## ordered Hf0.5Zr0.5O2 (space group #2), Ba dopant on a Zr site (Ba_Zr), an ordered alloy
DD-RSH-CAM results
remark: a further charge may be stable
upper limit of the stable charge-state range: 4 e
lowest charge state that is stable: -2 e